With r²SCAN, we obtain for NbIrBe in P-62m an incompressibility of 246 GPa, a shear modulus μ of 125 GPa and a Young's modulus of 322 GPa.

With r²SCAN, we obtain for Cs2CuF4 in I4/mmm (bands: r2scan) an energy width of the frontier d-orbital band of 1.95 eV, a dominant hopping parameter t for the frontier d bands of 0.304 eV, an electronic dimensionality from the connectivity of the dominant hopping integrals of 2 and a spread in frontier d-orbital energies ε_d of 1.31 eV.

With r2SCAN+U, we obtain for F6 Fe1 Rb2 in I4/mmm, no. 139 a computed energy gap of 0.65 eV.

With PET-OMat, harmonic (on a structure that the potential relaxed and DFT didn't), we obtain for As3 C1 Sc5 in P6_3/mcm, no. 193 a lowest Γ-point optical phonon frequency from a machine-learned potential (negative if imaginary) of 50 1/cm, a highest Γ-point phonon frequency without LO-TO splitting (machine-learning potential) of 609 1/cm, a phonon ω_min over cell-doubling q (ML potential, < 0 if imaginary) of 45 1/cm, an imaginary soft-mode frequency from an ML potential (most negative value, 0 if none) of 0 1/cm, an upper limit of the phonon spectrum predicted by an ML potential of 609 1/cm and an average phonon frequency from a machine-learning interatomic potential of 211 1/cm.

With GGA-PBE, we obtain for I1 La1 Se1 in R-3m, no. 166 an average volume per atom of 41.2 Å3/atom.

Calculations on Na2AgBr3 in P4/nmm with optB86b-vdW yield a heat of formation of -1.15 eV/atom.

Calculations on cubic cesium tin tribromide in Pm-3m, no. 221 with G0W0 with the Wannier-Mott model (from r2SCAN) yield a lowest G₀W₀-BSE excitation energy at Q = 0 of 1.18 eV.

Calculations on Al4 Np1 Pt15 in Cmmm, no. 65 with r²SCAN yield a magnetic moment per atom of 0.00 Bohr magnetons per atom.